Simulation summary

FePt2Ni (I-4m2), (100) surface, 3.7 Å film
functional: r²SCAN+rVV10
magnetization M: 1.26 Bohr magnetons per atom

ordered CrAl0.5In0.5Se3 (Cm)
functional: r²SCAN+rVV10
magnetization M: 0.60 Bohr magnetons per atom